Computed values

GFN1-xTB (tight binding) predicts that SnGe (F-43m) (-1% (110) biaxial strain) has an atomic volume of 28.0 A^3/atom. LDA predicts that wurtzite aluminium antimonide has a c33 of 117.1 GPa and a c44 of 23.69 GPa. PBEsol gives PbSrSiGeO6 (Pmmm) (+1.5% (001) biaxial strain) a strain energy Es of 6.308 meV atom⁻¹ and a mean in-plane stress (negative in compression) of 6.345 GPa. PBEsol gives GaLuO3 (Cm) a volumetric mass density of 5.968 g/cm3, a nearest-neighbor distance averaged over all atoms of 1.881 Å, a cell parameter a of 5.631 Å, a b-axis lattice constant of 10.69 Å, a cell parameter along the c axis of 5.478 Å and a conventional unit-cell parameter β of 98.77 deg. When GaLuO3 (phase not stated) is measured, the density is 8.8 g/cm³. GW (G₀W₀@PBE) gives SnGeO4 (P21/c) a calculated Eg (direct) of 1.990 eV. PBE gives GaSc2N3 (P-3m1) (+2.4% (0001) biaxial strain) a calculated band-gap energy of 0.77 eV. PBEsol gives an atomically thin sheet of Sn2Ti2S7Se (uniaxial strain of +1.6% parallel to the shortest primitive vector) a DOS within ~0.2 eV of EF of 0.153 states/eV per atom and a uniaxial stress (tension positive) of 0.920 N/m. PBE predicts that CoFeB2 (I-4m2) (-0.75% (001) biaxial strain) has a DOS within ~0.2 eV of EF of 0.504 states/eV per atom, a spin polarization near the Fermi level of -48.14 %, a highest spin moment of any atom of 1.614 Bohr magnetons, a strain energy Es of 1.512 meV atom⁻¹ and a mean in-plane stress (negative in compression) of -3.887 GPa.